Simulation summary

| Formula | Case | Theory | Remark | Result |
|---|---|---|---|---|
| amorphous Si3N4 with 4.3 NH2 and 4.3 NH per nm² | C atom (in C6O6W; bonded to O and W; 1.7 Å above the adsorbate-free surface's top heavy atom; one of 4 alike) of reacted W(CO)6 (inserted into a surface Si-N bond), coverage 0.86 per nm² | HSE06 ΔSCF on r2SCAN+rVV10 geometries | its lab check passed, but had no case like this; one small patch, and a learned potential made the glass; the surface is metastable, as it has a lower form; other products may be lower | binding energy E$_b$ of the carbon 1s level with respect to the vacuum level of the surface without adsorbates (calibrated to one measured line) 290.75 eV |
| distorted form of the adsorbate-free c-TaN(100) surface | C atom (bonded to O and Mo, and to 2 Ta of the surface; one of 2 alike) of intact adsorbed Mo(CO)6, at a coverage of 0.65/nm² | RPBE ΔSCF on r2SCAN+rVV10 geometries | its lab check passed, but had no case like this; the thin slab distorts; the surface is metastable, as it has a lower form; the slab is probably too thin, so it may be 0.4 eV off | Fermi-referenced C 1s XPS binding energy calibrated to a single measured peak 284.36 eV |
| bare Cu(111) surface | C atom (in C2H5; bonded to 3 H and C) of reacted ZnEt2 (split into C2H5Zn (on Cu) and C2H5 (on Cu)), at a coverage of 0.67/nm² | RPBE ΔSCF on r2SCAN+rVV10 geometries | its lab check passed, but had no case like this; other products may be lower | Fermi-referenced C 1s XPS binding energy calibrated to a single measured peak 284.39 eV |
| gaseous (3-aminopropyl)triethoxysilane (APTES) | C atom (bonded to 2 H, O and C; one of 3 alike), isolated gas-phase molecule | r2SCAN ΔSCF on r2SCAN+rVV10 geometries | - | C 1s BE (vs. E$_{vac}$, one-point calibration to experiment) 291.85 eV; ΔBE(C 1s) vs. gas-phase CH$_4$ (reference C bonded to 4 H) 1.01 eV; initial-state contribution to the carbon 1s chemical shift from carbon with 4 bonded hydrogen neighbours in CH$_4$ vapour 1.77 eV; screening contribution to the C 1s binding energy shift with respect to C bound to 4 H atoms in gaseous CH$_4$ -0.76 eV |
| dehydrated a-SiO$_2$ surface carrying free OH groups (1.4 per nm²) alongside strained, exposed Si atoms | C atom (bonded to 3 H and C; 2.2 Å above the adsorbate-free surface's top heavy atom) of intact adsorbed iPrOH, at a coverage of 0.69/nm² | r2SCAN ΔSCF on r2SCAN+rVV10 geometries | its lab check passed, but had no case like this; one small patch, and a learned potential made the glass; the surface is metastable, as it has a lower form; at best metastable, as a reacted form is lower | binding energy E$_b$ of the carbon 1s level with respect to the vacuum level of the surface without adsorbates (calibrated to one measured line) 291.97 eV |
| Si$_{0.5}$Ge$_{0.5}$(100)-(2×1):H with one H per dimer atom | C atom (in C12H15Ru; bonded to 2 H and 2 C; one of 2 alike) of reacted (benzene)(1,3-cyclohexadiene)ruthenium (turned into C12H15Ru (with H from the slab, on Si)), at a coverage of 0.82/nm² | PBEsol ΔSCF on r2SCAN+rVV10 geometries | its lab check passed, but had no case like this; one random arrangement of the alloy; other products may be lower | binding energy E$_b$ of the carbon 1s level with respect to the vacuum level of the surface without adsorbates (calibrated to one measured line) 289.70 eV |
| TiN(111)/orthorhombic Hf$_{0.5}$Zr$_{0.5}$O$_2$/TiN(111) stack with 5.6 additional O atoms per nm² | added C atom (bonded to 3 Ti at 2.08 to 2.21 Å and 2 Hf at 2.12 to 2.24 Å; 1.4 Å outside the electrode's outer plane that the polarization points towards) at interstitial C (1.4 Å outside the electrode's outer plane that the polarization points towards) in a stack | LAK ΔSCF on r2SCAN geometries | atoms' shifts narrowly missed their lab check; one small model of the interface; the oxide has a head-to-head domain wall; includes a wider rearrangement of the stack; the oxide's binding energies are probably too high | XPS binding energy of C 1s with respect to the Fermi level, calibrated to a single experimental line 282.09 eV |
| bare Mo(110) surface | C atom (in C5H13O2Si; bonded to 2 H, C and Si) of reacted Si(nPr)(OMe)3 (split into C5H13O2Si (on Mo) and CH3O (on Mo)), at a coverage of 0.65/nm² | PBEsol ΔSCF on r2SCAN+rVV10 geometries | its lab check passed, but had no case like this; other products may be lower | Fermi-referenced C 1s XPS binding energy calibrated to a single measured peak 284.15 eV |